Calculated properties

Crystal; Symmetry; Theory; Remark; Magnetic moment [μB per atom]; expt.
MgTe (magnesium telluride); P4/nmm; r²SCAN+rVV10; -; 0.00; -
Mn₅GeB₂; I4/mcm; r²SCAN; -; 1.33; -
Fe₉Ni₁₆Hg₄Bi; P4/mmm; r²SCAN; the magnetic order is undecided; 1.24; -
Ti₃Cu₂ZnAl₆; P4/mmm; r²SCAN+rVV10; -; 0.00; -
γ-indium(II) selenide; R3m; r²SCAN+rVV10; -; 0.00; -
Na₄CaOs₃O₁₂; P-6; r²SCAN; -; 0.00; -
NiAl₆TiO₁₂; R3c; r²SCAN; the magnetic order is undecided; 0.00; -
PbSeO4; C2/c; r²SCAN+rVV10; -; 0.00; -
NaPt2Cu3; Cmmm; r²SCAN; -; 0.00; -
α-manganese monoarsenide; P6₃/mmc; r²SCAN; -; 1.82; saturation moment per atom 1.7 μB (NiAs type, extrapolated to 0 K, magnetization)
K8Zn8Mo12O47(O2); P1; r²SCAN; -; 0.00; -
NbSb₂O₅Cl; P-1; r²SCAN+D4; -; 0.00; -
chalcopyrite zinc silicon nitride; -; HSE06; -; 0.00; -
BaRh₈Ga₆Bi₂; P4/nmm; r²SCAN; -; 0.00; -
pyrochlore calcium pyroantimonate; -; r²SCAN+U; -; 0.00; -
Zn₃Re₄Si₅O₆N₁₀; Pm; GGA-PBEsol; -; 0.00; -